Computed values

1. MeSH adsorbed on hydroxylated monoclinic ZrO2(-111), with 4.5 bridging OH per nm², coverage 0.75 per nm², intact: ωB97M-V//r2SCAN+rVV10 (remark: not checked against measurements; at best metastable, as a reacted form is lower in r2SCAN+rVV10) adsorption energy (negative if bound) -0.89 eV
2. Ir-site Ru at the [1-10] symmetric tilt Σ3 (112) grain boundary in CsCl-type IrAl, one impurity atom per 0.88 nm²: RPBE (remark: not checked against measurements) Δ(2γ_int) per solute atom in the Rice-Wang model, solute at its most stable site on either fracture surface (negative = embrittling) 0.33 eV
3. adsorbed SiI3N(C(CH3)(NCH3))(CH3) on δ-Ni2Si(100) (Ni termination, lattice parameters b < a < c): RPBE//rev-vdW-DF2 (remark: the same calculation in rev-vdW-DF2 missed its lab check; a lower, chelated state may have been missed; some starts fell apart, so it may be short-lived) adsorption energy E_ads (negative = bound) -0.16 eV, formation energy with respect to gaseous CH4, NH3, SiH4, HI and H2 3.14 eV
4. gas-phase reaction SeMe(NH2) → SeMe + NH2: ωB97M(2)//PBE0-D3(BJ) (remark: not checked against measurements) bond dissociation energy at 298 K (as an enthalpy) 246.2 kJ mol⁻¹
5. In2IrLi (Fm-3m), orientation-averaged, single crystal, diffuse surface scattering (p = 0): RPBE + a Boltzmann size-effect model (remark: not checked against measurements; its bulk resistivity comes from a calculation that missed its lab check) electrical resistivity as a 5 nm thin film at 295 K 20.3 uOhm cm, electrical resistivity as a 10 nm thin film at 295 K 15.6 uOhm cm, electrical resistivity as a 20 nm thin film at 295 K 13.1 uOhm cm, electrical resistivity as a 50 nm thin film at 295 K 11.6 uOhm cm
6. Cd-substituted wurtzite ZnO (25% cation-site substitution), (0001) thin film under -1% biaxial strain, one quasirandom Zn36Cd12O48 supercell: DFT (r2SCAN) (remark: not checked against measurements) unit-cell parameter a 3.297 Å, lattice parameter c 5.383 Å
7. the reaction SiF* → F* + Si* on Si-terminated TaSi2(10-12): RPBE//rev-vdW-DF2 (remark: not checked against measurements) reaction energy with each species adsorbed separately 0.13 eV
8. formation of Mo(C6H6)* and C6H6* from Mo(C6H6)2* on the (110) facet of Mo already carrying 1.1 C6H6* per nm², supercell area of 1.75 nm²: optB88-vdW//rev-vdW-DF2 (remark: the same calculation in rev-vdW-DF2 missed its lab check on clean surfaces' barriers; the barrier may be too high, as the path starts above the reactants' lowest state; a lower path, on which other bonds change too, may exist; the path may rise further; any barrier to entering the layer is left out; only an estimate, as no saddle converged) E_a,app (from the gas-phase reactant) -0.07 eV
9. Mn(CO)2⁺ formation from gas-phase MnH(CO)2 (e⁻ + MnH(CO)2 → Mn(CO)2⁺ + H + 2e⁻): PBE0-D3(BJ)//ωB97X-D3(BJ) (remark: not checked against measurements; a ground state's spin is unsure) thermochemical onset at 0 K 8.92 eV
10. the gas-phase dissociative electron attachment e⁻ + GeMe(OMe)3 → Ge(OMe)3 + CH3⁻: B2GP-PLYP-D3(BJ)//ωB97X-D3(BJ) (remark: not checked against measurements) thermochemical onset at 0 K 3.46 eV
11. clean InN(11-20), reaction Be (adatom) + In (top layer) → Be (top layer) + In (adatom) (incorporation of an adatom), 1.40 nm² cell: r2SCAN+rVV10 average Be-surface bond length for an adsorbed Be atom 2.46 Å, d_avg(Be–host) for the bonds of top-layer Be 1.92 Å
12. gaseous ZnHCl, name: chlorohydridozinc: ωB97M-V without VV10//ωB97X-D3(BJ) electric dipole moment 1.82 D
13. the aqueous cleavage of the Si-Si bond of SiH2(OH)-SiH2OH (a cluster model of silicon) by HF, 3 further explicit waters, etchant at 1 mol/L, associative path: ωB97M-V/C-PCM//B3LYP-D4 (remark: this method missed its lab check) effective activation Gibbs energy at 25 °C (maximum rise above the lowest preceding minimum, reactants included) 64.0 kJ mol⁻¹, log10 of the per-bond transition state theory rate in s⁻¹ at 25 °C in 1 M etchant 1.6
14. copper incorporated at one Si lattice site 1.9 Å beneath the NbSi2(10-12) surface (Si-terminated): RPBE on rescaled rev-vdW-DF2 geometries (remark: the same calculation in rev-vdW-DF2 missed its lab check on pure metals) E_sub (Cu replacing Si, solid Cu and Si as references) 1.50 eV, energy of the impurity at this site relative to the same kind of site 4.1 Å deep (negative means more stable here) 0.02 eV
15. bare CoSi2(111), ending in a Si-Co-Si trilayer, O atom (bonded to C, and to Si of the surface) of intact adsorbed EtCOOH, coverage 0.91 per nm²: RPBE ΔSCF on r2SCAN+rVV10 geometries (remark: not checked against measurements; at best metastable, as a reacted form is lower) core-level O 1s binding-energy shift (relative to O bonded to C in gaseous EtCOOH, after adding the adsorbate-free surface's work function) 0.10 eV
16. sphalerite-type GaN with Sc occupying 33.3% of the cation sublattice, relaxed lattice parameters and positions (zero stress), one Ga32Sc16N48 SQS, no configurational averaging: DFT (LDA) unit-cell parameter a 4.572 Å